Computed values

Formula; Case; Theory; Remark; Hopping barrier to a neighbouring vacant Ru site [eV]
W-for-Ru substitution in amorphous Ru46W28N26; mean over sites; PBEsol on r2SCAN geometries; "not checked against measurements; a learned potential made the glass; only 2 sites gave a value; sites were chosen for an easy hop of the host's atom"; 0.98